DFT results

At the HSE06+D3(BJ) level, As3Bi4SbSe6Te6 (space group Pm, monoclinic) (remark: doubtful: it includes the strain energy of another functional's geometry) shows a mixing energy relative to Bi2Sb2Se3Te3 and Bi2As2Se3Te3 in the Cm structure of 2.104 meV/atom. According to PBE+D3, AsBi4Sb3Se6Te6 (space group Pm, monoclinic) (remark: doubtful: it includes the strain energy of another functional's geometry) has a mixing energy relative to Bi2Sb2Se3Te3 and Bi2As2Se3Te3 in the Cm structure of 2.514 meV/atom.